compound & symmetry & case & theory & remark & result \\
\hline
TiSnSSe3 & Pm & sheet, 3 layers & DFT-LDA & - & density of states within about 0.2 eV of the Fermi level 0.232 states/eV per atom \\
Al$_5$Ni$_2$Co$_2$Ir & R3m, No. 160 & - & DFT (PBE) & doubtful: it includes the strain energy of another functional's geometry & energy of formation -0.64 eV/atom \\
LiAlO2 & P41212 & (001) surface, 11.0 Å film & DFT (PBE) & doubtful: it includes the strain energy of another functional's geometry & surface energy 1.59 J/m2 \\
Sn$_3$Ge$_3$N$_8$ & R$\bar{3}$m, No. 166 & - & DFT-LDA & - & calculated widest gap near the Fermi level 0.607 eV; calculated gap between filled and empty levels 0.607 eV \\
chalcopyrite GaLiTe$_2$ (110) & - & 4.5 Å film & DFT (PBE) & - & electron affinity 3.74 eV \\
WC-type WN (11$\bar{2}$0) & - & 5.7 Å film & DFT (PBEsol) & - & surface energy 2.03 J/m2 \\
AlCuAg & P3m1, No. 156 & - & EAM (force field) & - & elastic constant C44 32.80 GPa \\
Ga$_2$Sr & P6/mmm, No. 191 & La$_{Sr}$ defect, 1 in 8 & r2SCAN meta-GGA & - & density of states within about 0.4 eV of the Fermi level 0.385 states/eV per atom \\